Calculated properties

LDA+SOC gives Na2AcYS4 (P2/m) (remark: doubtful) a m_e* of 0.57 m₀. PET-MAD-S 1.6+D3(BJ) (machine-learned potential) gives ordered In0.4Ga0.6P (I-4m2) an atomic volume of 22.0 Å³ per atom. DFT-r2SCAN predicts that Au3NbSeS2Te (Cm) has a formation energy of -0.40 eV per atom. TASK predicts that Sc3CoAu2 (P4/mmm) (with the lattice vectors of Sc3CoPd2) has a computed E_gap of 0.00 eV. GAM predicts that BeHg3Te4 (I-42m) has a max. Γ phonon freq. (computed cell) of 383.4 cm⁻¹. optB88-vdW gives Ru3As2 (P-3m1) (remark: without LO-TO splitting) a highest Γ-point phonon frequency of 282 cm⁻¹. DFT-r2SCAN gives Hf2PdPt3 (P4mm) (with the lattice vectors of Hf2PdAu3) a ⟨d_NN⟩ of 2.793 Å and an average nearest-neighbor distance at the 10-coordinate Pt site of 2.888 Å. DFT-PBEsol predicts that MgHg5Se4Te2 (P3m1) (-2% biaxial strain in the (0001) plane) has an atomic volume of 29.6 Å³ per atom. MACE-MPA-0 (machine-learned potential) predicts that Sr2PtCu3 (R-3m) has a lowest ω_opt(Γ) (< 0 if imaginary) of 65.51 cm⁻¹. PET-OMat-S (machine-learned potential) gives ordered Cd0.5Mg0.5Se0.25Te0.75 (R3m) a formation energy of -0.73 eV per atom. DFT-PBEsol gives LiBSe2 (I-42d) a θ_D^el of 331.8 K. PBEsol+DMFT predicts that Mg3NiO4 (Pm-3m) (+3% uniaxial strain along [110]) has a maximum dynamically screened moment of a d shell in the paramagnetic state of 1.878 Bohr magnetons and a maximum equal-time d-shell moment of 1.909 Bohr magnetons.